When an Er dopant on an Al site (Er_Al) in Al1 Sb1 (Δμi = 0 for all elements, relative to the elemental phases) is calculated with r2SCAN+rVV10 with HSE06 band edges (remark: the guest's 4f shell is frozen; not checked against measurements), the defect formation energy at mid-gap is -0.16 eV and the most stable charge state with the Fermi level at midgap is 0.00 e.
We ran r2SCAN with HSE06 band edges on Cu in an interstitial position (Cu_i) in inverse spinel Zn2SnO4 (P4122) (Δμi = 0 for all elements, relative to the elemental phases) (remark: a lower state may be missing; not checked against measurements) and found that its defect formation energy at mid-gap is 1.16 eV and its most stable charge state with the Fermi level at midgap is 2 e.
We ran HSE06 on an Ir dopant on a Mo site (Ir_Mo) in 2H-MoSe2 (Δμi = 0 for all elements, relative to the elemental phases) (remark: a lower state may be missing; a hybrid suits this metal reservoir poorly; not checked against measurements) and found that its defect formation energy at mid-gap is 3.15 eV, its most stable charge state with the Fermi level at midgap is 0.00 e, its E_f(q = 0, EF = E_VBM) is 3.15 eV and its E_f(q = -1, EF = E_VBM) is 4.29 eV.
We ran r2SCAN with HSE06 band edges on Ir on Y's site in rhombohedral YOF (R-3m) (with the pure elements as reservoirs) (remark: not checked against measurements) and found that its defect formation energy at mid-gap is 10.86 eV and its most stable charge state with the Fermi level at midgap is -1 e.
When a Pb dopant on an Al site (Pb_Al) in Al8 As7 Sb1 (F-43m) (ordered alloy, 16e site, CN = 4 (As), mean bond 2.48 Å, μi set to the pure elemental phases) is calculated with rev-vdW-DF2 with HSE06 band edges (remark: not checked against measurements), the defect formation energy at mid-gap is 1.88 eV and the most stable charge state with the Fermi level at midgap is 1 e.
We ran r2SCAN with HSE06 band edges on a vanadium dopant on a Si site in zircon (ZrSiO4) (Δμi = 0 for all elements, relative to the elemental phases) (remark: not checked against measurements) and found that its defect formation energy at mid-gap is 1.78 eV and its most stable charge state with the Fermi level at midgap is 1 e.
When a Rh dopant on a Zn site (Rh_Zn) in Mg1 Se2 Zn1 (P-4m2) (ordered compound, μi set to the pure elements) is calculated with HSE06 (remark: a hybrid suits this metal reservoir poorly; not checked against measurements), the defect formation energy at mid-gap is 2.08 eV, the most stable charge state with the Fermi level at midgap is 0.00 e, the E_f(q = +1, EF = E_VBM) is 1.57 eV, the E_f(q = 0, EF = E_VBM) is 2.08 eV and the E_f(q = -1, EF = E_VBM) is 4.26 eV.
When Be on Ti's site in cubic SrTiO3 (Pm-3m) (with the pure elements as reservoirs) is calculated with rev-vdW-DF2 with HSE06 band edges (remark: not checked against measurements), the defect formation energy at mid-gap is 5.17 eV and the most stable charge state with the Fermi level at midgap is -2 e.